Simulation summary

When Zn2Os(CN)6 (Immm) is calculated with r²SCAN+rVV10, the formation energy per atom is 0.09 eV/atom. We ran r2SCAN on Cd$_{2}$Li$_{3}$MgSb$_{3}$ (Imm2) and found that its electron effective mass in the lightest direction is 0.12 mₑ, its largest principal value of the conduction-band effective mass tensor is 0.14 mₑ, its electron effective mass for density of states calculations is 0.12 mₑ, its splitting between the lowest and next conduction bands at the conduction band minimum is 0.84 eV, its minimum CB to CB+1 separation ΔE$_{min}$ around the CBM is 0.68 eV and its lowest hole effective mass in any crystal direction is 0.30 mₑ. We ran r²SCAN+rVV10 on FO$_{2}$TeTl (Cm) and found that its magnetization M is 0.00 μ_B/atom. We ran r2SCAN on In$_{2}$SrTl$_{2}$ (I4/mmm) and found that its magnetization M is 0.00 μ_B/atom. We ran r2SCAN on CaNiZn2 (Cmcm) and found that its magnetization M is 0.00 μ_B/atom. When BH$_{3}$Li (C2/m) is calculated with PBEsol, the ρ is 0.98 g/cc. We ran r2SCAN on As$_{2}$CsIrPt (I$\bar{4}$m2) and found that its formation energy per atom is -0.48 eV/atom. When SbF3 (Aea2) is calculated with r²SCAN, at 0 K, by one route, the P$_{s}$ is 35.4 μC/cm².